Compound & System & Method & Remark & Result \\
\hline
exchange reaction Zn(CH3)2(g) + SiH2Cl2(g) → Zn(CH3)Cl(g) + SiH2ClCH3(g) & - & PBE0-D3(BJ)//ωB97X-D3(BJ) & not checked against measurements & activation enthalpy at 298 K (from separated reactants, singlet path) 86.9 kJ/mol \\
180° ferroelectric domain wall lying in the (10-10) plane of wurtzite Ga0.833B0.167N & IDB* zigzag wall, one random alloy configuration, 216-site supercell & PBEsol on r2SCAN+rVV10 geometries & not checked against measurements & wall energy 337 mJ/m²; mean barrier for the wall to move one step, held flat 560 mJ/m² \\
elementary step Si2* → 2Si* on the Ru(0001) surface & - & r2SCAN+rVV10//rev-vdW-DF2 & the same calculation in rev-vdW-DF2 missed its lab check; an adsorbate's atoms are at most weakly bonded to each other & activation barrier from the adsorbed reactant 0.25 eV \\
interstitial O in amorphous In-Zn oxide (In:Zn = 1:1) & charge 0, as a peroxide ion, with O bonded to Zn at 2.12 Å, In at 2.19 Å, and O bonded to In at 2.25 Å, In at 2.34 Å, In at 2.55 Å & r2SCAN & a learned potential made the glass & O-O bond length 1.483 Å; highest harmonic wavenumber of the defect's atoms, with the host held 883 cm-1; mean Bader charge of that O -0.71 e \\